Computed values

## Mo₂O₃ [No. 167]
r2SCAN+U results
maximum phonon wavenumber: 663 cm^-1
highest long-wavelength LO phonon frequency ωLO: 663 cm^-1
mean phonon frequency: 360 cm^-1
Debye temperature ΘD based on the mean phonon frequency ⟨ω⟩: 691 K
maximum phonon gap: 64 cm^-1
ZPE: 67.0 meV/atom